Within B3LYP-D4/C-PCM with no outer waters, aqueous [TeO2F2]²⁻ (seesaw, singlet) is found to have a tellurium–fluorine bond length of 2.161 angstrom and a r(Te-oxo) of 1.873 angstrom.